Computed values

crystal, functional, remark, result
tetragonal AgInS2(103)/tetragonal AgAlS2(103) heterojunction, r2SCAN+rVV10, not checked against measurements, band offset VBM(AgInS2) − VBM(AgAlS2) 0.30 eV; band offset CBM(AgInS2) − CBM(AgAlS2) -1.43 eV
SrxCa1−xSnO3 (x = 0.5)–BaxSr1−xGeO3 (x = 0.5) heterointerface on SrTiO3(001), a dielectric-dependent hybrid+SOC, -, band offset VBM(Sr0.5Ca0.5SnO3) − VBM(Ba0.5Sr0.5GeO3) -0.877 eV; calculated bandgap of Sr0.5Ca0.5SnO3 4.999 eV; calculated bandgap of Ba0.5Sr0.5GeO3 1.416 eV